Simulation summary

r²SCAN gives hexagonal Ca2Mg3Ag (P6_3/mmc) an electric field gradient (EFG) V_zz at calcium nuclei of 0.15 ×10²¹ V/m², an asymmetry parameter of the electric field gradient at Ca of 0.00, an absolute value of the nuclear quadrupole coupling constant of calcium of 0.147 MHz, a max. NQR freq. (Ca) of 0.032 MHz, an electric field gradient (EFG) V_zz at magnesium nuclei of -0.20 ×10²¹ V/m² and an asymmetry parameter of the electric field gradient at Mg of 0.70.

r²SCAN+U predicts that ludwigite (Mg2FeO2(BO3)) has an electric field gradient (EFG) V_zz at iron nuclei of 6.12 ×10²¹ V/m², an asymmetry parameter of the electric field gradient at Fe of 0.67, an electric field gradient (EFG) V_zz at boron nuclei of 2.74 ×10²¹ V/m², an asymmetry parameter of the electric field gradient at B of 0.11, an absolute value of the nuclear quadrupole coupling constant of boron of 2.69 MHz and a max. NQR freq. (B) of 1.35 MHz.

r²SCAN+rVV10 gives triclinic RbAlBr6 (P1) an electric field gradient (EFG) V_zz at rubidium nuclei of -2.15 ×10²¹ V/m², an asymmetry parameter of the electric field gradient at Rb of 0.67, an absolute value of the nuclear quadrupole coupling constant of rubidium of 6.93 MHz, a max. NQR freq. (Rb) of 3.72 MHz, an electric field gradient (EFG) V_zz at aluminum nuclei of -0.35 ×10²¹ V/m² and an asymmetry parameter of the electric field gradient at Al of 0.35.

r²SCAN+rVV10 predicts that urea (CH4ON2) has an electric field gradient (EFG) V_zz at carbon nuclei of 2.90 ×10²¹ V/m², an asymmetry parameter of the electric field gradient at C of 0.00, an electric field gradient (EFG) V_zz at oxygen nuclei of 12.7 ×10²¹ V/m², an asymmetry parameter of the electric field gradient at O of 0.95, an absolute value of the nuclear quadrupole coupling constant of oxygen of 7.83 MHz and a max. NQR freq. (O) of 2.09 MHz.

r²SCAN gives BaInGa (P-6m2) an electric field gradient (EFG) V_zz at barium nuclei of -2.27 ×10²¹ V/m², an asymmetry parameter of the electric field gradient at Ba of 0.00, an absolute value of the nuclear quadrupole coupling constant of barium of 13.0 MHz, a max. NQR freq. (Ba) of 6.48 MHz, an electric field gradient (EFG) V_zz at indium nuclei of 4.62 ×10²¹ V/m² and an asymmetry parameter of the electric field gradient at In of 0.00.

r²SCAN predicts that Y12Co6Zn (Im-3) has an electric field gradient (EFG) V_zz at yttrium nuclei of -4.06 ×10²¹ V/m², an asymmetry parameter of the electric field gradient at Y of 0.73, an electric field gradient (EFG) V_zz at cobalt nuclei of 4.47 ×10²¹ V/m², an asymmetry parameter of the electric field gradient at Co of 0.98, an absolute value of the nuclear quadrupole coupling constant of cobalt of 45.4 MHz and a max. NQR freq. (Co) of 8.72 MHz.

r²SCAN gives hexagonal ThRhAl (P-62m) an electric field gradient (EFG) V_zz at thorium nuclei of 32.1 ×10²¹ V/m², an asymmetry parameter of the electric field gradient at Th of 0.66, an absolute value of the nuclear quadrupole coupling constant of thorium of 2417 MHz, a max. NQR freq. (Th) of 676 MHz, an electric field gradient (EFG) V_zz at aluminum nuclei of -1.64 ×10²¹ V/m² and an asymmetry parameter of the electric field gradient at Al of 0.68.

r²SCAN+rVV10 gives monoclinic NiPdSb6 (C2/m) an electric field gradient (EFG) V_zz at nickel nuclei of -1.35 ×10²¹ V/m², an asymmetry parameter of the electric field gradient at Ni of 0.46, an absolute value of the nuclear quadrupole coupling constant of nickel of 5.28 MHz, a max. NQR freq. (Ni) of 2.73 MHz, an electric field gradient (EFG) V_zz at palladium nuclei of -1.20 ×10²¹ V/m² and an asymmetry parameter of the electric field gradient at Pd of 0.52.

r²SCAN+rVV10 predicts that triclinic PaICl6 (P-1) has an electric field gradient (EFG) V_zz at protactinium nuclei of 30.2 ×10²¹ V/m², an asymmetry parameter of the electric field gradient at Pa of 0.04, an electric field gradient (EFG) V_zz at iodine nuclei of 207 ×10²¹ V/m², an asymmetry parameter of the electric field gradient at I of 0.03, an absolute value of the nuclear quadrupole coupling constant of iodine of 3437 MHz and a max. NQR freq. (I) of 1031 MHz.

r²SCAN gives hexagonal NiAuS2 (P6_3/mmc) an electric field gradient (EFG) V_zz at nickel nuclei of 2.24 ×10²¹ V/m², an asymmetry parameter of the electric field gradient at Ni of 0.00, an absolute value of the nuclear quadrupole coupling constant of nickel of 8.79 MHz, a max. NQR freq. (Ni) of 4.40 MHz, an electric field gradient (EFG) V_zz at sulfur nuclei of 1.65 ×10²¹ V/m² and an asymmetry parameter of the electric field gradient at S of 0.00.

r²SCAN+U predicts that monoclinic NiFe(PO4)2 (P2_1/m) has an electric field gradient (EFG) V_zz at nickel nuclei of 1.63 ×10²¹ V/m², an asymmetry parameter of the electric field gradient at Ni of 0.72, an absolute value of the nuclear quadrupole coupling constant of nickel of 6.37 MHz, a max. NQR freq. (Ni) of 3.45 MHz, an electric field gradient (EFG) V_zz at iron nuclei of 5.91 ×10²¹ V/m² and an asymmetry parameter of the electric field gradient at Fe of 0.66.

r²SCAN predicts that YRhZnGe2 (I-4m2) has an electric field gradient (EFG) V_zz at yttrium nuclei of 0.86 ×10²¹ V/m², an asymmetry parameter of the electric field gradient at Y of 0.00, an electric field gradient (EFG) V_zz at rhodium nuclei of -0.60 ×10²¹ V/m², an asymmetry parameter of the electric field gradient at Rh of 0.00, an electric field gradient (EFG) V_zz at zinc nuclei of 1.15 ×10²¹ V/m² and an asymmetry parameter of the electric field gradient at Zn of 0.00.

r²SCAN+U predicts that monoclinic Ag2CuCoF6 (P2_1/c) has an electric field gradient (EFG) V_zz at silver nuclei of -2.99 ×10²¹ V/m², an asymmetry parameter of the electric field gradient at Ag of 0.75, an electric field gradient (EFG) V_zz at copper nuclei of 25.7 ×10²¹ V/m², an asymmetry parameter of the electric field gradient at Cu of 0.31, an absolute value of the nuclear quadrupole coupling constant of copper of 137 MHz and a max. NQR freq. (Cu) of 69.3 MHz.

r²SCAN+rVV10 predicts that BaAuScSe3 (P21/m) has an electric field gradient (EFG) V_zz at barium nuclei of 3.50 ×10²¹ V/m², an asymmetry parameter of the electric field gradient at Ba of 0.84, an absolute value of the nuclear quadrupole coupling constant of barium of 20.0 MHz, a max. NQR freq. (Ba) of 11.1 MHz, an electric field gradient (EFG) V_zz at scandium nuclei of -1.54 ×10²¹ V/m² and an asymmetry parameter of the electric field gradient at Sc of 0.72.

r²SCAN gives tetragonal MnAgZn2 (P4/mmm) an electric field gradient (EFG) V_zz at manganese nuclei of -0.06 ×10²¹ V/m², an asymmetry parameter of the electric field gradient at Mn of 0.00, an absolute value of the nuclear quadrupole coupling constant of manganese of 0.492 MHz, a max. NQR freq. (Mn) of 0.148 MHz, an electric field gradient (EFG) V_zz at silver nuclei of 2.79 ×10²¹ V/m² and an asymmetry parameter of the electric field gradient at Ag of 0.00.

r²SCAN+U predicts that orthorhombic Ba2YCu3O6F (Pmmm) has an electric field gradient (EFG) V_zz at barium nuclei of 13.0 ×10²¹ V/m², an asymmetry parameter of the electric field gradient at Ba of 0.07, an absolute value of the nuclear quadrupole coupling constant of barium of 73.9 MHz, a max. NQR freq. (Ba) of 37.0 MHz, an electric field gradient (EFG) V_zz at yttrium nuclei of 2.16 ×10²¹ V/m² and an asymmetry parameter of the electric field gradient at Y of 0.33.

r²SCAN+rVV10 gives orthorhombic PHF2 (P2_12_12_1) an electric field gradient (EFG) V_zz at phosphorus nuclei of -19.8 ×10²¹ V/m², an asymmetry parameter of the electric field gradient at P of 0.43, an electric field gradient (EFG) V_zz at hydrogen nuclei of 1.55 ×10²¹ V/m², an asymmetry parameter of the electric field gradient at H of 0.03, an absolute value of the nuclear quadrupole coupling constant of hydrogen of 0.107 MHz and a max. NQR freq. (H) of 0.081 MHz.

r²SCAN predicts that tetragonal Y2Ge2Bi (P4/mbm) has an electric field gradient (EFG) V_zz at bismuth nuclei of -59.8 ×10²¹ V/m², an asymmetry parameter of the electric field gradient at Bi of 0.00, an absolute value of the nuclear quadrupole coupling constant of bismuth of 610 MHz and a max. NQR freq. (Bi) of 102 MHz.

r²SCAN+rVV10 predicts that tetragonal Rb2HfBr5F (I4mm) has an electric field gradient (EFG) V_zz at rubidium nuclei of 1.42 ×10²¹ V/m², an asymmetry parameter of the electric field gradient at Rb of 0.25, an absolute value of the nuclear quadrupole coupling constant of rubidium of 4.58 MHz, a max. NQR freq. (Rb) of 2.31 MHz, an electric field gradient (EFG) V_zz at hafnium nuclei of -25.9 ×10²¹ V/m² and an asymmetry parameter of the electric field gradient at Hf of 0.00.

r²SCAN predicts that NiRuIr (Imm2) has an electric field gradient (EFG) V_zz at nickel nuclei of -1.71 ×10²¹ V/m², an asymmetry parameter of the electric field gradient at Ni of 0.56, an absolute value of the nuclear quadrupole coupling constant of nickel of 6.71 MHz, a max. NQR freq. (Ni) of 3.53 MHz, an electric field gradient (EFG) V_zz at ruthenium nuclei of -2.10 ×10²¹ V/m² and an asymmetry parameter of the electric field gradient at Ru of 0.58.

r²SCAN gives rhombohedral La3Y3MgS8 (R-3m) an electric field gradient (EFG) V_zz at magnesium nuclei of 0.09 ×10²¹ V/m², an asymmetry parameter of the electric field gradient at Mg of 0.00, an absolute value of the nuclear quadrupole coupling constant of magnesium of 0.426 MHz and a max. NQR freq. (Mg) of 0.128 MHz.

r²SCAN+rVV10 predicts that NpBr4F (I4/m) has an electric field gradient (EFG) V_zz at bromine nuclei of 14.5 ×10²¹ V/m², an asymmetry parameter of the electric field gradient at Br of 0.22, an absolute value of the nuclear quadrupole coupling constant of bromine of 108 MHz, a max. NQR freq. (Br) of 54.5 MHz, an electric field gradient (EFG) V_zz at fluorine nuclei of 6.17 ×10²¹ V/m² and an asymmetry parameter of the electric field gradient at F of 0.00.

r²SCAN gives orthorhombic Zr4Al11Si (Pmmm) an electric field gradient (EFG) V_zz at silicon nuclei of 3.82 ×10²¹ V/m² and an asymmetry parameter of the electric field gradient at Si of 0.04.

r²SCAN gives tetragonal Sc3Si2 (P4/mbm) an electric field gradient (EFG) V_zz at silicon nuclei of 2.58 ×10²¹ V/m² and an asymmetry parameter of the electric field gradient at Si of 0.39.